DFT results

Compound  Space group  Case  Method  Remark  Result
TiN(111), with a full layer of NH in the places of the next N  -  reaction N-H* + MoO2Cl2 → N-MoO2Cl* + HCl (first ligand exchange), surface cell area 0.93 nm²  transition-state theory on RPBE//r2SCAN+rVV10  r2SCAN+rVV10 missed its lab check on barriers; a lower path may exist; other bonds change too; the path was followed in a higher electronic state  log₁₀ of the first-order rate constant for reaction from the adsorbed state, in s⁻¹, at 400 °C 0.2
amorphous mixed oxide of indium, gallium and zinc in the atomic proportions 1:1:4  -  O atom (bonded to 1 In, 1 Ga and 1 Zn; 1.87 Å from the defect) at an O vacancy holding two H (charge +2; as one H on metal and a hydroxyl; the missing O was bonded to 2 Ga and 1 Zn; nearest metals Ga at 1.8 Å, Zn at 1.9 Å, Ga at 2.0 Å, Ga at 3.2 Å and Ga at 3.4 Å)  HSE06 on r2SCAN geometries  such values missed their lab check; a learned potential made the glass  ¹⁷O quadrupole coupling constant (C_Q) 5.48 MHz
NH* → H* + N* on the Si-terminated PtSi(011) surface (b < a < c setting)  -  -  rev-vdW-DF2  not checked against measurements; the surface itself rearranges  reaction energy E$_{rxn}$, non-interacting separate adsorbates 0.66 eV
HfI$_4$/hydroxylated m-HfO$_2$($\bar{1}$11), OH density 2.3 nm⁻² terminal and 2.3 nm⁻² bridging  -  adsorbed without dissociation, 0.76/nm²  rev-vdW-DF2//r2SCAN+rVV10  not checked against measurements; at best metastable, as a reacted form is lower in r2SCAN+rVV10; a bond of the surface opens  electronic adsorption energy ΔE$_{ads}$, exothermic negative -2.39 eV
gas-phase reaction Co(acac)(CO)2 → Co(CO)2 + acac  -  acac: acetylacetonato  PBE0-D3(BJ)  a ground state's spin is unsure  shortest Co-O distance to the leaving ligand in the reactant 1.907 angstrom; largest Co-O separation between the centre and the leaving ligand in the reactant 1.997 angstrom; Σ(Wiberg-Mayer bond orders) to the leaving ligand 0.51; Q$_{Bader}$(L), L = leaving ligand, reactant geometry -0.70 e; electronic dissociation energy to unrelaxed fragments 502 kJ/mol
rock-salt ZrN  -  silicon-on-nitrogen substitution  r2SCAN  not checked against measurements  triply degenerate eigenvalue of the elastic dipole tensor (> 0 for dilatation of the crystal) 23.1 eV
low-density amorphous InGaZnO$_4$ (4.75 g/cm³)  -  O atom (bonded to 2 In and 1 Ga at 1.91 to 2.12 Å), non-defective cell, melt-quench realization 4  r2SCAN  such values missed their lab check; a learned potential made the glass  ¹⁷O quadrupole coupling constant (C_Q) 5.95 MHz; asymmetry parameter η of the electric field gradient tensor 0.14
single interstitial La atom in a-SiO$_2$  -  net charge +3, Fermi energy at midgap, cell average over ground-state sites  DD-PBE0 on r2SCAN geometries  not checked against measurements; a learned potential made the glass  E$_{sol}$ vs. isolated La atom -5.63 eV
pyrrole adsorbed on amorphous SiO2 with 4.1 F per nm²  -  adsorbed without dissociation, 0.69/nm²  RPBE-D3//r2SCAN+rVV10  not checked against measurements; one small patch, and a learned potential made the glass; the surface is metastable, as it has a lower form  electronic adsorption energy ΔE$_{ads}$, exothermic negative -0.45 eV
bare MgO(100)  -  recoil ejection of O from the surface, kick 25° from the outward normal at a random open azimuth to the O atom, which has 5 O-Mg bonds to the surface and is outermost, 1.41 nm² cell at 0 K  r2SCAN+rVV10 on r2SCAN geometries  not checked against measurements  unrelaxed binding energy of O (cost of removal as a neutral atom, all atoms fixed) 9.58 eV
gas-phase reaction WCp2H2 + H2O → WCpH2(OH) + CpH  -  -  transition-state theory on ωB97M-V//PBE0-D3(BJ)  not checked against measurements; the barrier from the reactants' complex may be much higher  log10 of the pseudo-first-order rate coefficient (s⁻¹) at 200 °C under 100 Pa of the co-reactant -17.8; log10 of the pseudo-first-order rate coefficient (s⁻¹) at 300 °C under 100 Pa of the co-reactant -14.2; log10 of the pseudo-first-order rate coefficient (s⁻¹) at 400 °C under 100 Pa of the co-reactant -11.7
gaseous Sn(SiH3)3  -  name: tris(silyl)tin  binary-encounter-Bethe (BEB) theory on Hartree-Fock orbitals with an ωB97M-V threshold  not checked against measurements  total electron impact ionisation cross-section at 8 eV 0.146 Å²; total electron impact ionisation cross-section at 10 eV 0.670 Å²; total electron impact ionisation cross-section at 12 eV 1.93 Å²; total electron impact ionisation cross-section at 15 eV 4.46 Å²; total electron impact ionisation cross-section at 20 eV 9.04 Å²; total electron impact ionisation cross-section at 30 eV 14.8 Å²
reaction Ru(Me-amd)2(CO)2(g) + 2 BH3(g) → Ru(s) + 2 BH2N(C(CH3)(NCH3))(CH3)(g) + 2 CO(g) + H2(g)  -  Me-amd: N,N'-dimethylacetamidinate  optB88-vdW//rev-vdW-DF2  this method missed its lab check, putting depositions too far uphill  ZPE-uncorrected reaction energy (electronic energies only) -1.24 eV; Gibbs reaction energy at 200 °C, all gases at 1 bar each -2.59 eV; Gibbs reaction energy at 300 °C, all gases at 1 bar each -2.86 eV; Gibbs reaction energy at 400 °C, all gases at 1 bar each -3.12 eV
triclinic ordered Hf$_{0.5}$Zr$_{0.5}$O$_2$  #2  silicon-on-oxygen substitution, chemically ordered alloy, 2i lattice site, neighbour shell of 1 Hf, 2 Zr and 1 O with mean radius 2.20 Å  DD-RSH-CAM  -  distance between Si and its nearest neighbor O in the +6 charge state 1.68 angstrom; off-center displacement of Si (charge state +6) 1.99 angstrom; distance between Si and its nearest neighbor O in the +4 charge state 1.65 angstrom; off-center displacement of Si (charge state +4) 1.34 angstrom; distance between Si and its nearest neighbor O in the +2 charge state 1.69 angstrom; off-center displacement of Si (charge state +2) 1.43 angstrom
clean Cu(111)  -  surface Cu atom (bonded to 9 Cu, and to Mo of the adsorbate; 0.1 Å below the adsorbate-free surface's top heavy atom) beside the adsorbed product of the step MoOCl4 → MoOCl3* + Cl*, areal coverage of 1.14 per square nanometer  r2SCAN+rVV10  may be in another magnetic state; the product may have lower forms  min. Cu-Cu bond distance 2.42 angstrom; longest Cu–Cu bond length 2.60 angstrom; Cu–Mo(ads) bond length 2.46 angstrom
gaseous Ru(chd)⁻  -  anion of: (1,3-cyclohexadiene)ruthenium  ωB97M-V//ωB97X-D3(BJ)  -  ground-state multiplicity 2
nitrogen substituting for oxygen in amorphous indium gallium zinc oxide (In:Ga:Zn = 1:2:1)  -  O site, d(Ga–O) = 1.82, 1.85, 2.09 Å in the defect-free cell  r2SCAN  a learned potential made the glass; not checked against measurements, and a related check on crystals missed; a single hole may be bound too weakly; one site in one model; includes a lasting rearrangement of the glass  effective correlation energy U -0.43 eV
polar dissociation of an isolated GeHI molecule to GeI⁺ and H⁻ by electron impact  -  -  B2GP-PLYP-D3(BJ)//ωB97X-D3(BJ)  not checked against measurements  reaction threshold energy from thermochemistry at 0 K 9.29 eV
single Na atom on free-standing monolayer 1H-MoTe$_2$ with a single Mo vacancy  -  -  RPBE on r2SCAN+rVV10 geometries  the same calculation in r2SCAN+rVV10 missed its lab check  adsorption energy at the most stable site, relative to the isolated atom (positive = bound) 1.55 eV; ΔE$_{TS}$ for atom permeation, referenced to the gas-phase atom -0.19 eV; energy at the global minimum site vs. adatom on the pristine sheet -1.02 eV; energy at the top of the pass-through path measured from the adatom state on the pristine monolayer 0.34 eV
t-ZrO$_2$ (space group P42/nmc) with 12.5% Si placed in adjacent cation planes in turn, the planes perpendicular to b of the polar phase  -  Zr$_{28}$Si$_4$O$_{64}$ cell at its equilibrium lattice parameters  HSE06 on r2SCAN+rVV10 geometries  the same calculation in r2SCAN+rVV10 missed its lab check  energy relative to the antipolar Pbca phase -169.6 meV per formula unit
amorphous Ga-Zn oxide (Ga:Zn = 1:5)  -  O atom (bonded to 1 Ga and 3 Zn; 2.99 Å from the defect) at an O vacancy holding two H (charge 0; as two H on metals; the missing O was bonded to 4 Zn; nearest metals Zn at 1.7 Å, Zn at 1.8 Å, Zn at 2.8 Å, Zn at 2.9 Å and Zn at 3.7 Å)  LAK on r2SCAN geometries  such values missed their lab check; a learned potential made the glass  ¹⁷O quadrupole coupling constant (C_Q) -2.87 MHz
amorphous mixed oxide of indium, gallium and zinc in the atomic proportions 3:1:1  -  O atom (of a hydroxyl; neighbours In at 2.20 Å (which has 6 O), In at 2.24 Å (6 O); H at 0.970 Å; 0.97 Å from the defect) at interstitial H (charge -1; as a hydroxyl; nearest metals In at 2.6 Å, In at 2.6 Å, In at 3.2 Å, Ga at 3.3 Å and Zn at 3.7 Å)  HSE06 on r2SCAN geometries  such values missed their lab check; a learned potential made the glass; metals trap two of the electrons, and in HSE06 such forms are almost never as stable as charge +1; the sign means little, as η is near 1  ¹⁷O quadrupole coupling constant (C_Q) -6.46 MHz; asymmetry parameter η of the electric field gradient tensor 0.93
ZrO$_2$ in the polar orthorhombic Pca2_1 phase  -  (001) film at +2% in-plane biaxial strain, single-domain switching via the tetragonal structure  r2SCAN+rVV10  -  average relative displacement of anions and cations on polarization reversal 0.526 angstrom; effective charge per anion over the polarisation reversal path -1.88 e
cubic LiPtGa$_2$  #225  r2SCAN lattice parameters and atomic positions  r2SCAN  -  mean Fermi velocity v$_F$ 12.0 ×10⁵ m/s
ZrCp(NMe2)3 adsorbed on bare InP(110)  -  adsorbed without dissociation, 0.68/nm²  r2SCAN+rVV10  -  Bader net charge on the adsorbed molecule or its fragments 0.09 e; change in vacuum level on adsorption -0.92 eV
gas-phase reaction IrI3 → IrI2 + I  -  -  r2SCAN+rVV10//PBE0-D3(BJ)  not checked against measurements; a ground state's spin is unsure; spin-orbit coupling is treated only roughly  reaction enthalpy Δ$_r$H at T = 298 K 185.4 kJ/mol
antipolar Pbca phase of ZrO$_2$ with Gd and Nb substituted on 12.5% and 12.5% of the cation sites, respectively  -  fully relaxed Zr$_{24}$Gd$_4$Nb$_4$O$_{64}$ supercell, one special quasi-random structure  r2SCAN+rVV10  -  mean Bader net atomic charge on gadolinium 2.20 e; mean Bader net atomic charge on zirconium 2.69 e; mean Bader net atomic charge on niobium 2.87 e; mean Bader net atomic charge on oxygen -1.32 e
hydrolysis of the Si–O bond in Si(OH)$_3$-OSn(OH)$_3$ (tin silicate cluster model) by water in aqueous solution  -  microsolvated by 3 additional waters, in pure water, associative channel  ωB97M-V/SMD//B3LYP-D4  this method missed its lab check; the change with temperature is unreliable; the metal has fewer neighbors than in many solids, so may react far more easily than its film; the metal may hold too few waters; forms with a further bridge, which can be much lower, were left out  free energy of activation ΔG$_{act}$ (80 °C, max. rise from reactants or any prior minimum) 66.1 kJ/mol; lg(k/s⁻¹) per bond from Eyring theory in pure H2O at 80 °C 3.1; free energy of activation ΔG$_{act}$ (160 °C, max. rise from reactants or any prior minimum) 67.9 kJ/mol; lg(k/s⁻¹) per bond from Eyring theory in pure H2O at 160 °C 4.8
amorphous Ga2O3  -  O atom (bonded to 3 Ga; 2.31 Å from the defect) at interstitial H (charge -1; as H on metal; nearest metals Ga at 1.6 Å, Ga at 1.9 Å, Ga at 2.8 Å, Ga at 2.9 Å and Ga at 2.9 Å)  LAK on r2SCAN geometries  such values missed their lab check; a learned potential made the glass; usually not the lowest form at this charge  ¹⁷O quadrupole coupling constant (C_Q) 4.36 MHz
gas-phase reaction SiCl(CH3)3 + SiH(NH2)3 → SiH(CH3)3 + SiCl(NH2)3  -  second reactant: a molecular model of a hydride on nitride; surface modeled: silicon nitride  PW6B95-D3(BJ)//ωB97X-D3(BJ)  not checked against measurements  enthalpy change of the reaction at 298 K -1.7 kJ/mol
NH adsorbed on Al/Sc-terminated Al$_3$Sc(111)  -  1.16 nm² surface supercell  rev-vdW-DF2  not checked against measurements; the surface itself rearranges  adsorbate formation energy averaged over the layer, 13.8 nm⁻², with chemical potentials set by NH$_3$(g) and H$_2$(g) -1.04 eV
CH$_3$NC(CH$_3$)NCH$_2$* → CH$_3$NC(CH$_3$)NCH* + H* on Al/Co-terminated CoAl(110)  -  -  r2SCAN+rVV10//rev-vdW-DF2  not checked against measurements; the slab's lower magnetic state isn't used  reaction energy E$_{rxn}$, non-interacting separate adsorbates -0.44 eV